Calculated properties

According to DFT-PBEsol, CuAu-I ordered InGaAs2 (space group P-4m2) (+1% uniaxial strain along [110]) has a lowest zone-centre optic mode frequency (negative when imaginary) of 57.89 cm⁻¹.

At the DFT-PBEsol level, ordered In$_{0.25}$Ga$_{0.25}$Al$_{0.5}$N (space group No. 111) (uniaxial [001] strain of +1.6%, laterally clamped) shows a ⟨d$_{NN}$⟩ of 1.955 Å, a smallest first-neighbour distance of aluminum of 1.923 Å and a distance from aluminum to the furthest atom in its first coordination sphere of 1.923 Å.